Calculated properties

r2SCAN+rVV10 predicts that monoclinic (P21/c) Hf0.75Zr0.25O2 with Ga on 12.5% of the cation sites and compensating vacancies on 3.12% of the O sites (stress-free, one quasi-random Hf21Zr7Ga4O62 cell) has a mean Born effective charge of Ga of 3.46 e, a mean Born effective charge of Hf of 5.08 e, a mean Born effective charge of Zr of 5.13 e and a mean Born effective charge of O of -2.52 e.